Pb6S5Se (space group P-3m1) by HSE => calculated lowest direct band-gap energy E_dir 0.736 eV